Simulation summary

formula, space group, case, method, remark, result
YRhTe, F-43m, -, HSE06 hybrid DFT, -, calculated band gap 0.9 eV
CdHg2BeTe4 (cadmium mercury beryllium telluride), #82, -, MACE-MPA-0 (machine-learned potential), -, volume per atom 33 Å³ per atom
Ta6O (tantalum oxide), #12, "under biaxial strain of +2.4% in the (001) plane, other dimensions fixed", r2SCAN meta-GGA, -, calculated band gap 0.0 eV
Na2TlPS4, #121, -, r²SCAN+SOC, doubtful, electron effective mass 0.73 m₀
RbPbSbCl6, #149, -, BLYP, -, mean electronic dielectric constant ε_∞ 3.183; zero-frequency electronic refractive index (directional average) 1.784; extraordinary minus ordinary refractive index -0.195
WS, I41md, -, PET-MAD-S 1.6 (machine-learned potential), without LO-TO splitting, top zone-centre optical mode 410 cm⁻¹
Ga3PSb2, P3m1, -, PET-OMat-S (machine-learned potential), -, heat of formation -0.2 eV/atom
ordered Mg0.5Cd0.5Se0.25S0.75, #1, -, PBEsol+D3(BJ), -, electron effective mass 0.17 m₀